Relaxed structures from a DFT study of TiBr adsorbed on Si/Ti-terminated C54-TiSi2(131) (axes a < b < c)

They can include metastable forms and reference structures, such as a clean host or a free molecule. Learned potentials proposed many of the starting structures, and made any amorphous part.

A slab (BrSi48Ti25), relaxed in rev-vdW-DF2 with the first 36 atoms held:
74
Lattice="11.2998 0 0 -0.3276 9.7828 0 0 0 22.5" pbc="T T F"
Ti 2.534 0.134 6.02
Si -0.004 1.211 6
Si 8.731 2.317 6.04
Ti 6.192 3.394 6.02
Si 3.653 4.472 6
Si 1.088 5.578 6.04
Ti 9.849 6.655 6.02
Si 7.311 7.733 6
Si 4.746 8.839 6.04
Si 6.667 0.95 6.576
Si 4.103 2.057 6.615
Ti 1.564 3.134 6.596
Si 10.325 4.211 6.576
Si 7.76 5.317 6.615
Ti 5.221 6.395 6.596
Si 2.682 7.472 6.576
Si 0.117 8.578 6.615
Ti 8.879 9.656 6.596
Si 4.083 0.167 8.302
Si 1.518 1.274 8.342
Ti 10.279 2.351 8.322
Si 7.74 3.428 8.302
Si 5.175 4.535 8.342
Ti 2.636 5.612 8.322
Si 0.098 6.689 8.302
Si 8.832 7.796 8.342
Ti 6.294 8.873 8.322
Si 8.189 1.013 8.918
Ti 5.651 2.09 8.898
Si 3.112 3.168 8.878
Si 0.547 4.274 8.918
Ti 9.308 5.351 8.898
Si 6.769 6.428 8.878
Si 4.204 7.535 8.918
Ti 1.666 8.612 8.898
Si 10.427 9.69 8.878
Si 0.479 2.397 10.54
Ti 3.099 1.262 10.564
Si 4.152 5.642 10.616
Si 7.832 8.914 10.637
Si 5.619 0.234 10.676
Si 9.238 3.535 10.699
Ti 6.683 4.59 10.701
Si 1.602 6.795 10.7
Ti 10.358 7.864 10.714
Si 7.226 2.137 11.178
Si 10.872 5.429 11.197
Ti 5.743 7.537 11.212
Si 3.248 8.641 11.22
Ti 9.733 1.051 11.263
Si 4.566 3.257 11.307
Ti 2.06 4.329 11.256
Si 8.261 6.519 11.273
Si 0.651 9.777 11.302
Si 2 2.199 12.538
Si 4.692 1.232 12.84
Ti 7.127 0.264 12.9
Ti 10.796 3.517 12.864
Ti 3.136 6.778 12.9
Si 8.308 4.569 12.953
Si 5.59 5.72 13.014
Si 0.697 7.829 13.013
Si 9.322 9 13.031
Ti 6.185 3.238 13.438
Si 8.667 2.17 13.492
Ti 9.845 6.537 13.467
Si 7.263 7.551 13.482
Si 4.789 8.572 13.544
Ti 2.58 0.025 13.618
Si 11.225 1.1 13.618
Si 3.619 4.246 13.555
Si 1.03 5.366 13.592
Ti 1.635 2.9 14.714
Br 2.706 0.977 16.056

A slab (BrSi48Ti25, net moment 1.2 μB), relaxed in rev-vdW-DF2 with the first 36 atoms held:
74
Lattice="11.2998 0 0 -0.3276 9.7828 0 0 0 22.5" pbc="T T F"
Ti 2.534 0.134 6.02
Si -0.004 1.211 6
Si 8.731 2.317 6.04
Ti 6.192 3.394 6.02
Si 3.653 4.472 6
Si 1.088 5.578 6.04
Ti 9.849 6.655 6.02
Si 7.311 7.733 6
Si 4.746 8.839 6.04
Si 6.667 0.95 6.576
Si 4.103 2.057 6.615
Ti 1.564 3.134 6.596
Si 10.325 4.211 6.576
Si 7.76 5.317 6.615
Ti 5.221 6.395 6.596
Si 2.682 7.472 6.576
Si 0.117 8.578 6.615
Ti 8.879 9.656 6.596
Si 4.083 0.167 8.302
Si 1.518 1.274 8.342
Ti 10.279 2.351 8.322
Si 7.74 3.428 8.302
Si 5.175 4.535 8.342
Ti 2.636 5.612 8.322
Si 0.098 6.689 8.302
Si 8.832 7.796 8.342
Ti 6.294 8.873 8.322
Si 8.189 1.013 8.918
Ti 5.651 2.09 8.898
Si 3.112 3.168 8.878
Si 0.547 4.274 8.918
Ti 9.308 5.351 8.898
Si 6.769 6.428 8.878
Si 4.204 7.535 8.918
Ti 1.666 8.612 8.898
Si 10.427 9.69 8.878
Si 0.513 2.385 10.624
Si 4.18 5.64 10.614
Si 1.637 6.756 10.639
Si 7.814 8.922 10.616
Si 5.583 0.262 10.685
Ti 3.045 1.325 10.677
Si 9.25 3.524 10.686
Ti 6.706 4.589 10.675
Ti 10.352 7.867 10.708
Ti 9.733 1.045 11.227
Si 7.225 2.145 11.175
Ti 2.093 4.293 11.19
Si 10.889 5.421 11.207
Ti 5.732 7.569 11.207
Si 3.232 8.655 11.178
Si 4.612 3.257 11.276
Si 8.259 6.528 11.289
Si 0.632 9.775 11.291
Ti 7.114 0.281 12.885
Si 4.668 1.28 12.909
Ti 10.785 3.535 12.887
Si 8.334 4.555 12.905
Ti 3.155 6.775 12.882
Si 0.739 7.73 12.868
Si 1.986 2.48 12.979
Si 5.641 5.726 12.967
Si 9.255 9.038 13.061
Si 8.704 2.12 13.486
Ti 6.205 3.263 13.451
Si 3.624 4.294 13.476
Si 1.16 5.298 13.539
Si 7.23 7.594 13.458
Si 4.737 8.634 13.528
Ti 2.187 9.753 13.482
Ti 9.843 6.565 13.556
Si 0.023 1.174 13.706
Ti -0.222 8.747 14.913
Br 10.062 6.822 16.17

A slab (BrSi48Ti25), relaxed in rev-vdW-DF2 with the first 36 atoms held:
74
Lattice="11.2998 0 0 -0.3276 9.7828 0 0 0 22.5" pbc="T T F"
Ti 2.534 0.134 6.02
Si -0.004 1.211 6
Si 8.731 2.317 6.04
Ti 6.192 3.394 6.02
Si 3.653 4.472 6
Si 1.088 5.578 6.04
Ti 9.849 6.655 6.02
Si 7.311 7.733 6
Si 4.746 8.839 6.04
Si 6.667 0.95 6.576
Si 4.103 2.057 6.615
Ti 1.564 3.134 6.596
Si 10.325 4.211 6.576
Si 7.76 5.317 6.615
Ti 5.221 6.395 6.596
Si 2.682 7.472 6.576
Si 0.117 8.578 6.615
Ti 8.879 9.656 6.596
Si 4.083 0.167 8.302
Si 1.518 1.274 8.342
Ti 10.279 2.351 8.322
Si 7.74 3.428 8.302
Si 5.175 4.535 8.342
Ti 2.636 5.612 8.322
Si 0.098 6.689 8.302
Si 8.832 7.796 8.342
Ti 6.294 8.873 8.322
Si 8.189 1.013 8.918
Ti 5.651 2.09 8.898
Si 3.112 3.168 8.878
Si 0.547 4.274 8.918
Ti 9.308 5.351 8.898
Si 6.769 6.428 8.878
Si 4.204 7.535 8.918
Ti 1.666 8.612 8.898
Si 10.427 9.69 8.878
Si 4.135 5.657 10.541
Si 0.518 2.392 10.636
Ti 6.756 4.525 10.566
Si 7.809 8.904 10.617
Si 5.588 0.273 10.699
Ti 3.044 1.34 10.713
Si 9.276 3.496 10.677
Si 1.596 6.796 10.699
Ti 10.339 7.853 10.704
Ti 9.729 1.016 11.212
Si 7.235 2.122 11.216
Si 10.883 5.401 11.18
Ti 5.718 7.588 11.244
Si 3.231 8.688 11.196
Si 4.636 3.254 11.301
Ti 2.09 4.311 11.267
Si 8.223 6.521 11.309
Si 0.621 9.779 11.274
Si 5.661 5.466 12.542
Si 8.351 4.496 12.842
Ti 7.121 0.264 12.897
Ti 10.786 3.525 12.899
Ti 3.155 6.776 12.865
Si 4.684 1.304 13
Si 2.006 2.472 13.032
Si 0.666 7.831 12.956
Si 9.244 8.983 13.017
Ti 9.839 6.504 13.442
Ti 2.538 0.011 13.469
Si 11.249 1.028 13.483
Si 8.777 2.054 13.541
Si 1.021 5.434 13.493
Ti 6.239 3.282 13.612
Si 3.579 4.355 13.615
Si 7.246 7.514 13.564
Si 4.712 8.608 13.592
Ti 5.268 6.121 14.727
Br 6.372 4.21 16.055

A slab (BrSi48Ti25, net moment 1.4 μB), relaxed in rev-vdW-DF2 with the first 36 atoms held:
74
Lattice="11.2998 0 0 -0.3276 9.7828 0 0 0 22.5" pbc="T T F"
Ti 2.534 0.134 6.02
Si -0.004 1.211 6
Si 8.731 2.317 6.04
Ti 6.192 3.394 6.02
Si 3.653 4.472 6
Si 1.088 5.578 6.04
Ti 9.849 6.655 6.02
Si 7.311 7.733 6
Si 4.746 8.839 6.04
Si 6.667 0.95 6.576
Si 4.103 2.057 6.615
Ti 1.564 3.134 6.596
Si 10.325 4.211 6.576
Si 7.76 5.317 6.615
Ti 5.221 6.395 6.596
Si 2.682 7.472 6.576
Si 0.117 8.578 6.615
Ti 8.879 9.656 6.596
Si 4.083 0.167 8.302
Si 1.518 1.274 8.342
Ti 10.279 2.351 8.322
Si 7.74 3.428 8.302
Si 5.175 4.535 8.342
Ti 2.636 5.612 8.322
Si 0.098 6.689 8.302
Si 8.832 7.796 8.342
Ti 6.294 8.873 8.322
Si 8.189 1.013 8.918
Ti 5.651 2.09 8.898
Si 3.112 3.168 8.878
Si 0.547 4.274 8.918
Ti 9.308 5.351 8.898
Si 6.769 6.428 8.878
Si 4.204 7.535 8.918
Ti 1.666 8.612 8.898
Si 10.427 9.69 8.878
Si 0.516 2.387 10.623
Si 4.174 5.635 10.608
Si 1.636 6.752 10.635
Si 7.814 8.918 10.618
Si 5.586 0.254 10.68
Ti 3.051 1.326 10.665
Si 9.252 3.526 10.692
Ti 6.703 4.588 10.678
Ti 10.355 7.864 10.691
Ti 9.731 1.043 11.22
Si 7.223 2.142 11.174
Ti 2.083 4.296 11.228
Si 10.888 5.423 11.202
Ti 5.737 7.557 11.195
Si 3.231 8.658 11.193
Si 4.605 3.257 11.281
Si 8.262 6.529 11.279
Si 0.641 9.778 11.297
Ti 7.108 0.271 12.889
Si 4.664 1.267 12.87
Ti 10.785 3.544 12.895
Si 8.329 4.558 12.938
Ti 3.153 6.759 12.868
Si 0.739 7.759 12.867
Si 1.987 2.45 12.994
Si 5.628 5.722 12.961
Si 9.25 9.023 13.047
Si 8.687 2.132 13.487
Ti 6.194 3.256 13.451
Si 3.626 4.286 13.494
Ti 9.864 6.58 13.48
Si 7.245 7.575 13.484
Si 4.761 8.585 13.501
Si 11.227 1.121 13.572
Si 1.109 5.364 13.583
Ti 2.21 9.742 13.582
Ti -0.187 8.802 14.941
Br 1.906 9.466 16.18
